Calculated properties

According to DFT (r2SCAN), the point defect C(i) in hexagonal TaSi2 (tantalum disilicide) (P6_222) (most stable position, C coordination: 2 Si + 1 Ta) has a C vibrational energy ħω (lowest of three modes, frozen host lattice) of 55 meV, a second-lowest of the three local vibrational mode energies of C (host atoms fixed) of 95 meV and a highest vibrational mode energy ħω of C (host atoms fixed) of 113 meV.
At the DFT (r2SCAN) level, C migration by the interstitial mechanism in HfB2 (P6/mmm) (at the highest saddle for diffusion within the (001) plane, C next to 2 B, host B displaced off the lattice sites) shows an energy ħω of the lower of the two C modes transverse to the diffusion path (frozen lattice) of 53 meV and an energy ħω of the higher of the two C modes transverse to the diffusion path (frozen lattice) of 143 meV.